According to PBEsol, Fe2BNS2 (Pma2) has a ρ of 3.86 g/cm³ and a DOS(EF) of 0.17 per eV per atom.